At the r2SCAN+U level, copper cobalt chromium oxide (CuCoCrO$_{4}$) (P4$_{1}$22, no. 91) shows a modulus of the cobalt nuclear quadrupole coupling e²Qq/h of 11.5 MHz, a highest nuclear quadrupole resonance frequency of cobalt of 2.44 MHz, a main component V$_{zz}$ of the EFG tensor at Cr of -1.87 ×10²¹ V/m², an EFG asymmetry (Cr) of 0.94, a modulus of the chromium nuclear quadrupole coupling e²Qq/h of 6.79 MHz and a highest nuclear quadrupole resonance frequency of chromium of 3.86 MHz.
According to DFT (r2SCAN), NdAl₂Ge₂ (P3̄m1) has a NN Al–Ge separation of 2.54 Å and a NN Nd–Ge separation of 3.08 Å.
At the r2SCAN+U level, titanium niobium oxide (Ti$_{3}$NbO$_{8}$) (C2/m, no. 12) shows an average Bader volume per Ti atom of 7.2 Å³, an average Bader volume per Nb atom of 8.9 Å³ and an average Bader volume per O atom of 12.5 Å³.
At the r2SCAN+U level, lithium vanadium oxide (LiV$_{2}$O$_{5}$) (Pmn2$_{1}$, no. 31) shows a distance to the convex hull of 52 meV/atom and a volumetric mass density of 3.32 g/cm3.
According to r2SCAN+rVV10, C$_{10}$H$_{10}$N$_{4}$PtS$_{4}$ (P$\bar{1}$, no. 2) has an energy spacing of the two uppermost valence bands of 0.05 eV.
According to DFT (r2SCAN), Y$_{2}$Cu$_{2}$GeSi (P$\bar{6}$m2, no. 187) has a density of states at the Fermi energy of 0.35 per eV per atom.
According to r2SCAN+U, scandium chromium fluoride (ScCrF$_{6}$) (Fm$\bar{3}$m, no. 225) has a K/G of 2.15, a v$_{l}$ of 7.80 km s⁻¹, a shear wave velocity of 4.18 km s⁻¹, an average elastic wave velocity v$_{m}$ of 4.66 km s⁻¹, a Debye temperature T$_{D}$ of 563 K and a κ$_{min}$ of 1.5 W m-1 K-1.
According to r2SCAN+rVV10 shifted to the HSE06 gap, C$_{5}$H$_{5}$BrClN (Pca2$_{1}$, no. 29) has a static index of refraction (electronic only) of 1.82, a high-frequency dielectric constant of 3.31, a refractive index n (λ = 589 nm) of 1.87, a Δn(λ → ∞) of 0.292, a birefringence at 589 nm of 0.336 and an Abbe number of 22.
According to DFT (r2SCAN), NiAs-type MnSe (P63/mmc) has an elastic stiffness constant C$_{11}$ of 115 GPa, an elastic stiffness constant C$_{12}$ of 49.1 GPa, an elastic stiffness constant C$_{13}$ of 41.6 GPa, an elastic stiffness constant C$_{33}$ of 135 GPa and an elastic stiffness constant C$_{44}$ of 29.0 GPa.
At the r2SCAN+rVV10 level, InSb3Te6 (P21/m) shows a conduction-band density-of-states effective mass of 0.26 m_0, an electron effective density of states (Nc) at 300 K of 3.4e+18 cm^-3, a spacing of the two lowest CBs of 0.17 eV, an effective mass (holes) of 0.84 m_0, a density-of-states mass m$_{d}$* for holes of 2.0 m_0 and an effective DOS N$_{v}$ (T = 300 K) of 7e+19 cm^-3.
At the r2SCAN shifted to the HSE06 gap level, AgInSiS$_{4}$ (I$\bar{4}$, no. 82) shows a static index of refraction (electronic only) of 2.31, a high-frequency dielectric constant of 5.33, a refractive index n (λ = 589 nm) of 2.44, a Δn(λ → ∞) of 0.050, a birefringence at 589 nm of 0.050 and an Abbe number of 13.
At the DFT (r2SCAN) level, Hf3Rh2PdGaAl2 (Amm2) shows a plasma energy ħω_p of 3.22 eV, a root mean square (RMS) electron velocity on the Fermi surface of 3.83 ×10⁵ m/s, a λ × ρ$_{0}$ of 21.1 ×10⁻¹⁶ Ω m², an ω$_{p}$,min of 1.72 eV, an ω$_{p}$,max of 5.01 eV and an electrical resistivity times electron mean free path (ρ·λ) for transport along the best axis of 10.2 ×10⁻¹⁶ Ω m².